At the r2SCAN+rVV10 level, NiGaTe [R-3m] shows a shear modulus μ of 23.2 GPa, a Young's modulus E of 60.9 GPa, a Poisson's coefficient ν of 0.31, a crystal density of 7.39 g cm⁻³, an incompressibility K of 50.3 GPa and a Ranganathan–Ostoja-Starzewski anisotropy index of 1.2.